Simulation summary

When a Ti atom (bonded to 4 Br, and to N of the surface) of intact adsorbed TiBr4 on bare TiN (100) substrate (coverage 0.86 per nm²) is calculated with r2SCAN ΔSCF on r2SCAN+rVV10 geometries (remark: not checked against measurements; less sure for a transition metal in a compound), the core-level Ti 2p3/2 binding-energy shift (relative to Ti bonded to 4 Br in gaseous TiBr4, after adding the adsorbate-free surface's work function) is -6.71 eV, the initial-state part of the Ti 2p3/2 shift (relative to Ti bonded to 4 Br in gaseous TiBr4, after adding the adsorbate-free surface's work function) is -3.22 eV and the final-state (screening) part of the Ti 2p3/2 shift (relative to Ti bonded to 4 Br in gaseous TiBr4, after adding the adsorbate-free surface's work function) is -3.49 eV.
When a surface Ti atom (bonded to 5 O, and to S of the adsorbate; 1.6 Å below the adsorbate-free surface's top heavy atom) beside intact adsorbed HexSH on hydroxylated anatase TiO2 (001) facet with 4.7 singly coordinated OH groups per nm² (coverage 0.78 per nm²) is calculated with HSE06 ΔSCF on r2SCAN+rVV10 geometries (remark: its lab check passed, but had no case like this; the real surface's full reconstruction is left out; less sure for a transition metal in a compound), the core-level Ti 2p3/2 binding-energy shift (relative to the substrate's own line) is -0.26 eV.